Calculated properties

formula	system	functional	remark	result
thermal (plasma-free) ALD of Rh on Rh(111), RhH(PF3)4 + N2H4 chemistry	doses: 10 Pa for 2 s then 100 Pa for 10 s, with 5 s purges	a mean-field microkinetic model on r2SCAN+rVV10//rev-vdW-DF2 (worse than guessing on published processes)	this model missed its lab check; the slab's lower magnetic state isn't used; no growth of Rh, with solid Rh2P favoured; that may be false, as this functional puts deposition too far uphill; the precursor alone deposits more if its residues can form a compound; not yet steady; a gap in growth may be false, as a full layer can jam in the model	net Rh atom uptake per ALD cycle at 400 °C 0.058 atoms/nm²
thermal RhSi ALD (pulse order: Rh(CH2CHCH2)(CO)2 → SiHCl3 → H2, substrate: Si-terminated RhSi(011), prototype: MnP, axes: b < a < c)	doses: 10 Pa for 2 s then 100 Pa for 10 s then 100 Pa for 10 s, with 5 s purges	a mean-field microkinetic model on RPBE//rev-vdW-DF2 (worse than guessing on published processes)	this model missed its lab check; growth from the precursor alone may be false; the model has no sink for the precursor's carbon, so any that stays limits growth; self-limited growth, off the film's composition	net Rh atom uptake per ALD cycle at 200 °C 3.6 atoms/nm²; net Si atom uptake per ALD cycle at 200 °C 0.015 atoms/nm²